First-principles data

Q: What does PBEsol on HSE06 geometries give for Ti on Hf's site next to a vacancy of O in HfO2 in Pca21 (charge -1, spin 1/2, on the O site with 4 Hf at a mean 2.18 Å, about C1 symmetry, nucleus: Hf with 6 O at 2.05 to 2.22 Å, 3.35 Å from the atom with the most spin, mean of 2 alike) (remark: hardly checked against measurements for such a metal; the electron may be partly the host's own; the isotropic part lacks core polarization)?
A: The isotropic hyperfine coupling constant of ¹⁷⁷Hf is -14.2 MHz and the axial part (A∥ − A_iso)/2 of the ¹⁷⁷Hf hyperfine tensor is -1.23 MHz.